Simulation summary

Mg6Pd2AlGa in Pmm2 by GGA-PBEsol → mean atomic volume 19 Å³ per atom